crystal & space group & case & theory & remark & result \\
\hline
SnZnHf4C2 & P-6m2, no. 187 & - & SevenNet-l3i5 (machine-learned potential) & without LO-TO splitting & top optical phonon 492 cm-1 \\
TaGe2 & P6222 & at 15 GPa & PET-OMAD-S (machine-learned potential) & without LO-TO splitting & top optical phonon 279 cm-1 \\
CuCo2Nb & Fm-3m, no. 225 & keeping the NbCo2Al lattice & PBEsol+DMFT & - & largest lasting moment of a d shell in the paramagnet 0.194 μB; largest instantaneous moment of a d shell 1.743 μB; mass enhancement of the quasiparticles 1.486 \\
Pb4SSe2Te & P4mm, no. 99 & - & M11 & - & computed smallest direct gap 4.713 eV \\